DFT results

Ba$_{3}$ZrTi$_{2}$O$_{9}$ (P6$_{3}$/mmc, no. 194), (21$\bar{3}$0) surface
functional: DFT-r2SCAN
surface energy per unit area: 1.3 J m⁻²

ullmannite-type IrSbSe (P2$_{1}$3, no. 198), (211) surface
functional: r²SCAN+rVV10
remark: may be polar
surface energy per unit area: 1.7 J m⁻²

Ti$_{4}$O$_{5}$ (I4/m, no. 87), (001) surface
functional: DFT-r2SCAN
surface energy per unit area: 1.1 J m⁻²

Li$_{2}$PdO$_{2}$ (Immm, no. 71), (010) surface
functional: DFT-r2SCAN
surface energy per unit area: 0.7 J m⁻²

TmLuOs (Pnma), (210) surface
functional: DFT-r2SCAN
surface energy per unit area: 1.3 J m⁻²

FeCo$_{4}$Al$_{3}$ (P4/mmm, no. 123), (103) surface
functional: DFT-r2SCAN
surface energy per unit area: 2.5 J m⁻²

La2Te2S (Cmc21), (011) surface
functional: r²SCAN+rVV10
surface energy per unit area: 0.7 J m⁻²

La$_{2}$Pd$_{2}$O$_{5}$ (P4$_{2}$/m, no. 84), (201) surface
functional: DFT-r2SCAN
surface energy per unit area: 1.2 J m⁻²

InSiTe3 (P-31m), (10-13) surface
functional: r²SCAN+rVV10
surface energy per unit area: 0.2 J m⁻²

UNi$_{4}$Zn (F$\bar{4}$3m, no. 216), (111) surface
functional: DFT-r2SCAN
surface energy per unit area: 1.9 J m⁻²

TiWB2 (Amm2), (111) surface
functional: DFT-r2SCAN
surface energy per unit area: 3.3 J m⁻²

Ta$_{3}$Pd$_{2}$ (I4/mmm, no. 139), (001) surface
functional: DFT-PBEsol
surface energy per unit area: 2.0 J m⁻²

CuGePTe (R3m, no. 160), (10$\bar{1}$4) surface
functional: RPBE
surface energy per unit area: 0.2 J m⁻²

Hf$_{4}$TaRu$_{5}$ (P4/mmm, no. 123), (111) surface
functional: DFT-r2SCAN
surface energy per unit area: 2.5 J m⁻²

Cu$_{2}$HgGeTe$_{2}$S$_{2}$ (Fmm2, no. 42), (113) surface
functional: DFT-r2SCAN
surface energy per unit area: 0.3 J m⁻²

Ru$_{7}$B$_{3}$ (P6$_{3}$mc, no. 186), (21$\bar{3}$1) surface
functional: DFT-r2SCAN
surface energy per unit area: 2.8 J m⁻²

GeV$_{4}$Te$_{8}$ (F$\bar{4}$3m, no. 216), (100) surface
functional: DFT-r2SCAN
surface energy per unit area: 0.2 J m⁻²

Ca$_{2}$LaSnN (P4/mmm, no. 123), (110) surface
functional: DFT-r2SCAN
surface energy per unit area: 0.9 J m⁻²

Nb$_{2}$W$_{3}$Mo$_{4}$ (P$\bar{3}$m1, no. 164), (21$\bar{3}$3) surface
functional: DFT-r2SCAN
surface energy per unit area: 3.3 J m⁻²

orthorhombic SrPbO3 (Pnma), (010) surface
functional: DFT-r2SCAN
remark: may be polar
surface energy per unit area: 1.0 J m⁻²

YInSe$_{3}$ (R3m, no. 160), (10$\bar{1}$7) surface
functional: DFT-r2SCAN
surface energy per unit area: 0.5 J m⁻²

Sc$_{2}$In$_{2}$N (R$\bar{3}$m, no. 166), (0001) surface
functional: DFT-r2SCAN
surface energy per unit area: 0.7 J m⁻²

V$_{4}$MoMn (P4/mmm, no. 123), (102) surface
functional: DFT-r2SCAN
surface energy per unit area: 2.7 J m⁻²

Ra2Pb(AsO4)2 (R-3m), (10-11) surface
functional: DFT-r2SCAN
surface energy per unit area: 0.4 J m⁻²